Simulation summary

* non-crystalline In-Zn oxide of metal composition In:Zn = 2:1, O atom (neighbours Zn at 2.09 Å (which has 5 O), In at 2.13 Å (5 O), In at 2.18 Å (6 O), In at 2.19 Å (6 O)), defect-free, quenched sample 3, rearranged to a lower form, 1 eV broadening, energy scale calibrated to ZnO's measured peak: r²SCAN with half a core hole (remark: such values missed their lab check; a learned potential made the glass) O K-edge XANES onset energy at σ = 0.25 Mb 531.46 eV, normalized first moment of the O K-edge XAS spectrum over 528–548 eV 538.49 eV, position of the 1st of 3 absorption peaks at the O K edge 533.3 eV, absorption peak position E_peak at the O K edge (peak 2 of 3) 535.8 eV, energy position of peak 3 of 3 in the O K-edge absorption spectrum 546.5 eV
* InGaZnO4 in a low-density amorphous state at 5.24 g/cm³, O atom (neighbours Ga at 1.86 Å (which has 4 O), Zn at 1.94 Å (4 O), In at 2.21 Å (6 O)), defect-free, quenched sample 5, 1 eV broadening, energy scale calibrated to ZnO's measured peak: r²SCAN with a full core hole (remark: such values missed their lab check; a learned potential made the glass) O K-edge XANES onset energy at σ = 0.25 Mb 531.72 eV, normalized first moment of the O K-edge XAS spectrum over 528–548 eV 538.44 eV, position of the 1st of 4 absorption peaks at the O K edge 533.2 eV, absorption peak position E_peak at the O K edge (peak 2 of 4) 536.0 eV, energy position of peak 3 of 4 in the O K-edge absorption spectrum 540.2 eV, X-ray absorption peak energy Ep (O K edge, 4th of 4 peaks) 542.6 eV
* a-InGaZnO (In:Ga:Zn = 2:1:2), O atom (of a hydroxyl; neighbours Zn at 2.03 Å (which has 4 O), In at 2.15 Å (6 O), In at 2.29 Å (6 O); H at 1.011 Å; 1.01 Å from the defect) at interstitial H (charge +1; as a hydroxyl; nearest metals In at 2.6 Å, Zn at 2.7 Å, In at 2.7 Å, Ga at 2.7 Å and In at 3.0 Å), 1 eV broadening, energy scale calibrated to ZnO's measured peak: LAK with a full core hole on r²SCAN geometries (remark: such values missed their lab check; a learned potential made the glass) O K-edge XANES onset energy at σ = 0.25 Mb 533.66 eV, normalized first moment of the O K-edge XAS spectrum over 528–548 eV 539.36 eV, position of the 1st of 2 absorption peaks at the O K edge 535.8 eV, absorption peak position E_peak at the O K edge (peak 2 of 2) 539.6 eV
* a-InGaZnO (In:Ga:Zn = 2:2:1), hydroxyl's O at interstitial H (charge +1): r²SCAN with half a core hole (remark: such values missed their lab check; a learned potential made the glass; some sites include a lasting rearrangement of the glass) O K-edge XAS onset energy averaged over 33 sites (at a cross section of 0.25 Mb, broadened by 1 eV, aligned to the experimental ZnO peak) 533.63 eV, lower end of the range of oxygen K-edge onsets across 33 sites (defined at 0.25 Mb, 1 eV spectral broadening, energy axis calibrated with the measured ZnO peak) 532.42 eV, highest O K-edge XAS onset energy among 33 sites (at a cross section of 0.25 Mb, broadened by 1 eV, aligned to the experimental ZnO peak) 535.08 eV, 1σ scatter of the O K-edge XAS onset over 33 sites 0.61 eV, 3-site average of the K-shell photoabsorption threshold Eth of O in 2-fold Ga coordination (0.25 Mb crossing, 1 eV smearing, calibrated to the experimental ZnO peak position) 534.53 eV
* non-crystalline In-Ga oxide of metal composition In:Ga = 1:2, O atom (neighbours Ga at 1.86 Å (which has 4 O), Ga at 1.87 Å (5 O), Ga at 1.91 Å (4 O); 3.06 Å from the defect) at an O vacancy (charge +2; the missing O was bonded to 2 Ga; nearest metals Ga at 1.9 Å, Ga at 2.7 Å, Ga at 2.8 Å, In at 2.8 Å and Ga at 3.1 Å), 1 eV broadening, energy scale calibrated to ZnO's measured peak: LAK with a full core hole on r²SCAN geometries (remark: such values missed their lab check; a learned potential made the glass) O K-edge XANES onset energy at σ = 0.25 Mb 533.20 eV, normalized first moment of the O K-edge XAS spectrum over 528–548 eV 539.04 eV, position of the 1st of 2 absorption peaks at the O K edge 534.9 eV, absorption peak position E_peak at the O K edge (peak 2 of 2) 538.6 eV
* non-crystalline In-Ga oxide of metal composition In:Ga = 2:1, O atom (neighbours In at 2.08 Å (which has 5 O), In at 2.10 Å (6 O), In at 2.24 Å (6 O); 2.49 Å from the defect) at an O vacancy (charge 0; the missing O was bonded to 4 In; nearest metals In at 1.9 Å, In at 2.1 Å, In at 2.2 Å, In at 2.6 Å and In at 3.6 Å), 1 eV broadening, energy scale calibrated to ZnO's measured peak: LAK with a full core hole on r²SCAN geometries (remark: such values missed their lab check; a learned potential made the glass; it may ionize in a larger cell) O K-edge XANES onset energy at σ = 0.25 Mb 531.17 eV, normalized first moment of the O K-edge XAS spectrum over 528–548 eV 538.24 eV, position of the 1st of 3 absorption peaks at the O K edge 532.6 eV, absorption peak position E_peak at the O K edge (peak 2 of 3) 535.5 eV, energy position of peak 3 of 3 in the O K-edge absorption spectrum 538.4 eV
* non-crystalline Ga-Zn oxide of metal composition Ga:Zn = 2:1, O atom (neighbours Ga at 1.87 Å (which has 5 O), Zn at 1.89 Å (4 O), Zn at 1.91 Å (4 O)), defect-free, quenched sample 5, 1 eV broadening, energy scale calibrated to ZnO's measured peak: LAK with a full core hole on r²SCAN geometries (remark: such values missed their lab check; a learned potential made the glass) O K-edge XANES onset energy at σ = 0.25 Mb 532.05 eV, normalized first moment of the O K-edge XAS spectrum over 528–548 eV 538.73 eV, position of the 1st of 5 absorption peaks at the O K edge 534.0 eV, absorption peak position E_peak at the O K edge (peak 2 of 5) 536.5 eV, energy position of peak 3 of 5 in the O K-edge absorption spectrum 542.6 eV, X-ray absorption peak energy Ep (O K edge, 4th of 5 peaks) 544.9 eV
* a-InGaZnO (In:Ga:Zn = 3:2:1), O atom (of a hydroxyl; neighbours In at 2.15 Å (which has 6 O), In at 2.19 Å (5 O), Zn at 2.42 Å (5 O); H at 0.985 Å; 0.98 Å from the defect) at interstitial H (charge +1; as a hydroxyl; nearest metals In at 2.4 Å, In at 2.6 Å, Ga at 2.6 Å, Ga at 2.6 Å and Zn at 2.7 Å), 1 eV broadening, energy scale calibrated to ZnO's measured peak: r²SCAN with half a core hole (remark: such values missed their lab check; a learned potential made the glass) O K-edge XANES onset energy at σ = 0.25 Mb 533.35 eV, normalized first moment of the O K-edge XAS spectrum over 528–548 eV 539.77 eV, position of the 1st of 2 absorption peaks at the O K edge 535.0 eV, absorption peak position E_peak at the O K edge (peak 2 of 2) 540.3 eV
* amorphous Ga-Zn oxide (Ga:Zn = 5:1), O atom (neighbours Ga at 1.83 Å (which has 4 O), Ga at 1.84 Å (4 O), Zn at 2.02 Å (5 O)), defect-free, quenched sample 7, 1 eV broadening, energy scale calibrated to ZnO's measured peak: r²SCAN with a full core hole (remark: such values missed their lab check; a learned potential made the glass) O K-edge XANES onset energy at σ = 0.25 Mb 532.73 eV, normalized first moment of the O K-edge XAS spectrum over 528–548 eV 538.84 eV, position of the 1st of 2 absorption peaks at the O K edge 535.0 eV, absorption peak position E_peak at the O K edge (peak 2 of 2) 545.3 eV
* a-InGaZnO (In:Ga:Zn = 1:4:1), O atom (neighbours Ga at 1.86 Å (which has 4 O), Ga at 1.90 Å (4 O), Ga at 2.03 Å (5 O); 2.52 Å from the defect) at an O vacancy (charge +2; the missing O was bonded to 1 In and 2 Ga; nearest metals Ga at 2.6 Å, In at 2.6 Å, Ga at 2.8 Å, Ga at 3.0 Å and Ga at 3.2 Å), 1 eV broadening, energy scale calibrated to ZnO's measured peak: r²SCAN with half a core hole (remark: such values missed their lab check; a learned potential made the glass) O K-edge XANES onset energy at σ = 0.25 Mb 532.78 eV, normalized first moment of the O K-edge XAS spectrum over 528–548 eV 539.01 eV, position of the 1st of 2 absorption peaks at the O K edge 536.3 eV, absorption peak position E_peak at the O K edge (peak 2 of 2) 539.6 eV
* non-crystalline In-Zn oxide of metal composition In:Zn = 1:3, O atom (neighbours Zn at 1.95 Å (which has 4 O), Zn at 2.01 Å (4 O), Zn at 2.02 Å (4 O), In at 2.28 Å (6 O)), defect-free, quenched sample 5, 1 eV broadening, energy scale calibrated to ZnO's measured peak: r²SCAN with half a core hole (remark: such values missed their lab check; a learned potential made the glass) O K-edge XANES onset energy at σ = 0.25 Mb 531.85 eV, normalized first moment of the O K-edge XAS spectrum over 528–548 eV 538.64 eV, position of the 1st of 4 absorption peaks at the O K edge 534.1 eV, absorption peak position E_peak at the O K edge (peak 2 of 4) 537.2 eV, energy position of peak 3 of 4 in the O K-edge absorption spectrum 539.5 eV, X-ray absorption peak energy Ep (O K edge, 4th of 4 peaks) 546.0 eV
* non-crystalline In-Zn oxide of metal composition In:Zn = 5:1, O atom (neighbours In at 2.07 Å (which has 5 O), In at 2.10 Å (6 O), In at 2.20 Å (6 O)), defect-free, quenched sample 2, rearranged to a lower form, 1 eV broadening, energy scale calibrated to ZnO's measured peak: r²SCAN with half a core hole (remark: such values missed their lab check; a learned potential made the glass) O K-edge XANES onset energy at σ = 0.25 Mb 530.91 eV, normalized first moment of the O K-edge XAS spectrum over 528–548 eV 538.29 eV, position of the 1st of 4 absorption peaks at the O K edge 533.2 eV, absorption peak position E_peak at the O K edge (peak 2 of 4) 535.4 eV, energy position of peak 3 of 4 in the O K-edge absorption spectrum 537.6 eV, X-ray absorption peak energy Ep (O K edge, 4th of 4 peaks) 546.9 eV